{"formula": "one excess H2O in molecular or dissociated (2 OH) form in a-InGaZnO₄ with its density lowered to 5.53 g/cm³", "case": "charge 0, as two hydroxyls, with O bonded to Ga at 1.94 Å, In at 2.27 Å, and O bonded to Zn at 1.94 Å, In at 2.09 Å", "xc": "r²SCAN", "remark": "a learned potential made the glass", "harmonic wavenumber of the highest localised defect vibration (host immobilised) [cm-1]": 3610, "mean QTAIM charge of those O atoms [e]": -1.28}